Cd2FN(11-20) surface (space group R-3m, no. 166), film thickness 5.2 Å by GGA-PBEsol => DOS near E_F (about ±0.2 eV) 0.482 states/eV per atom